Simulation summary

- WNbTe4 (No. 187), neutral tellurium antisite on the niobium site (TeNb), 24 atoms per supercell: BLYP density of states within about 0.4 eV of the Fermi level 0.406 states/eV per atom
- ThGe2 (No. 65): rev-vdW-DF2 density of states within about 0.4 eV of the Fermi level 0.424 states/eV per atom
- Ta3VO8 (Cmmm): PBE density of states within about 0.4 eV of the Fermi level 0.389 states/eV per atom, spin polarisation near the Fermi level 24.66 %, largest spin moment on one atom 2.232 μB
- CrMoS2Se2 (No. 156), iodine-on-selenium substitution (ISe) (next to 3 Mo), 12.5% I substitution: PBE+D3(BJ) (remark: doubtful: the moment doesn't fit the electron count, so bands are partly filled on this k-mesh) net spin moment of the cell 0.648 μB, largest spin moment on one atom 0.197 μB